Q: What does EAM (force field) give for FeCo3Ni2 (P2/m)?
A: The average volume per atom is 11.1 Å3/atom.

Q: What does rev-vdW-DF2 give for orthorhombic Ti₃Pt₃PbSi₂ (No. 44)?
A: The E_form is -0.75 eV atom⁻¹.

Task: estimate the GGA-PBEsol result for rhombohedral ordered Mg₀.₄Cd₀.₆S (No. 160) (+0.75% biaxial strain parallel to (0001)).
Answer: frequency of the lowest Γ-point optical mode (negative values denote imaginary frequencies) 30.72 cm-1, direction-averaged optical dielectric constant 5.336, directionally averaged long-wavelength refractive index 2.310 and birefringence Δn (ne − no) -0.036

Task: estimate the r²SCAN result for trigonal La₂N (No. 164).
Answer: density ρ 6.095 g/cc, average nearest-neighbor distance 2.549 Å, unit-cell edge length a 3.683 Å, lattice parameter c 6.768 Å and average of the 3 shortest interatomic distances from the La site 2.549 Å

Q: What does GGA-PBEsol give for tetragonal Rh₂PdZn₃ (No. 123) (+1% biaxial (100) strain at constant perpendicular cell length)?
A: The mean density of states in a window of roughly ±0.2 eV centred on EF is 0.431 states/eV per atom, the strain-induced change in total energy is 3.279 meV per atom and the avg. in-plane stress (+ = tension) is 3.834 GPa.

Task: estimate the PET-OMat-S (machine-learned potential) result for orthorhombic ordered Mg₀.₅Zn₀.₅O (No. 59) (-1.5% biaxial strain parallel to (100)).
Answer: strain-induced change in total energy 4.606 meV per atom and avg. in-plane stress (+ = tension) -4.999 GPa

Task: estimate the r²SCAN result for tetragonal Mg₂CdO₃ (No. 129) (remark: without LO-TO splitting).
Answer: maximum zone-center phonon frequency (no LO-TO splitting) 672 cm-1

Task: estimate the BEEF-vdW result for cubic ZrFe₄Au (No. 216).
Answer: mean density of states in a window of roughly ±0.2 eV centred on EF 0.899 states/eV per atom, DOS spin polarization near EF -56.59 % and largest atomic spin magnetic moment 2.300 μ_B

Task: estimate the HSE result for monoclinic HfZr₂GeO₈ (No. 10) (keeping the HfTi₂GeO₈ lattice).
Answer: calculated minimum direct band gap 4.676 eV

Q: What does GGA-PBEsol give for tetragonal RhPt₃Zn₄ (No. 123)?
A: The unit-cell edge length a is 4.258 Å, the lattice parameter c is 6.036 Å, the density ρ is 14.41 g/cc and the average nearest-neighbor distance is 2.602 Å.

Q: What does r²SCAN give for rhombohedral ScZn₃InO₆ (No. 160) (external pressure of 2 GPa)?
A: The frequency of the lowest Γ-point optical mode (negative values denote imaginary frequencies) is 55.93 cm-1, the direction-averaged optical dielectric constant is 4.164 and the directionally averaged long-wavelength refractive index is 2.041.

Task: estimate the PET-MAD-S 1.6 (machine-learned potential) result for trigonal Cu₂Al₃ (No. 164) (+2% strain along the [112̄0] axis, no transverse cell relaxation).
Answer: strain-induced change in total energy 3.415 meV per atom and uniaxial stress σ (positive in tension) 3.661 GPa

Q: What does r²SCAN give for trigonal CsRbLiAlH₆ (No. 156)?
A: The static k value is 7.5.

Task: estimate the GGA-PBEsol result for CdHg4STe4 (Imm2).
Answer: average volume per atom 32.4 Å3/atom

Q: What does GFN1-xTB (tight binding) give for 3R-tungsten diselenide (No. 160) (+0.5% biaxial strain parallel to (0001)) (remark: doubtful: it relaxed to a cell whose proportions differ from the given one's by over 8%)?
A: The strain-induced change in total energy is 0.584 meV per atom and the avg. in-plane stress (+ = tension) is 0.993 GPa.

Task: estimate the HSE result for tetragonal HgZn₄SSe₄ (No. 119).
Answer: calculated energy gap 1.64 eV

Task: estimate the RPA@r2SCAN result for monoclinic ScIn₂AlN₄ (No. 12).
Answer: E_form -0.71 eV atom⁻¹

Task: estimate the AM05 result for tetragonal AlSnSe₂ (No. 140).
Answer: mean density of states in a window of roughly ±0.4 eV centred on EF 0.292 states/eV per atom

Q: What does r²SCAN give for tetragonal BaPt₃Ga₄ (No. 123)?
A: The average volume per atom is 19.9 Å3/atom.

Task: estimate the HSE12s+SOC result for rhombohedral RbTlSe (No. 160) (keeping the RbTlS lattice).
Answer: calculated minimum direct band gap 1.857 eV

Q: What does optPBE-vdW give for Bi2STeBr2 (P3m1)?
A: The frequency of the lowest Γ-point optical mode (negative values denote imaginary frequencies) is 16.51 cm-1.

Q: What does r2SCAN+D3(BJ) give for monoclinic Br₂ICl (No. 12) (+3% biaxial strain parallel to (001)) (remark: doubtful: it relaxed to a cell whose proportions differ from the given one's by over 8%)?
A: The frequency of the lowest Γ-point optical mode (negative values denote imaginary frequencies) is 16.77 cm-1.

Q: What does r²SCAN give for CaMg2CdO4 (Cmmm) (+3% biaxial strain in the (001) plane) (remark: without LO-TO splitting)?
A: The maximum zone-center phonon frequency (no LO-TO splitting) is 558 cm-1.

Q: What does LDA (VWN)+SOC give for LiCaAs (P-6m2) (remark: doubtful: the gap is so narrow that the bands may be inverted)?
A: The mh* (harmonic average over directions) is 0.447 m₀.

Q: What does GGA-PBEsol give for Y2Sc2AlN5 (R-3m) (remark: without LO-TO splitting)?
A: The maximum zone-center phonon frequency (no LO-TO splitting) is 645 cm-1.

Task: estimate the GGA-PBEsol result for monoclinic CdSnGeZnS₄ (No. 6) (remark: doubtful).
Answer: static k value 22.6

Task: estimate the N12 result for LuNi3Cu2 (P6/mmm).
Answer: calculated energy gap 0.00 eV

Q: What does HSE give for tetragonal Zr₂Tl (No. 139)?
A: The C44 is 93.61 GPa.

Task: estimate the GGA-PBEsol result for KRbCdZn2Se4 (Cm).
Answer: Hill shear modulus 13.49 GPa, VRH-averaged elastic modulus E 35.12 GPa, isotropic Poisson ratio (VRH) 0.302, polycrystalline longitudinal sound velocity 3.127 km/s and aggregate shear-wave velocity VS 1.666 km/s

Task: estimate the rVV10 result for hexagonal Hf₃ZrNb₂N₆ (No. 187).
Answer: average volume per atom 11.7 Å3/atom

Q: What does PET-OMAD-S+D3(BJ) (machine-learned potential) give for Y2Se2Te (Immm)?
A: The E_form is -1.70 eV atom⁻¹.

Q: What does N12 give for LiCd2InTe4 (I-42m)?
A: The incompressibility is 31 GPa.